DFT results

At the HSE06 level, GaInO₆Sc₂ in #146 (remark: doubtful: it includes the strain energy of another functional's geometry) shows a mixing energy relative to ScInO₃ and ScGaO₃ in the R3̄ structure of 8.514 meV atom⁻¹.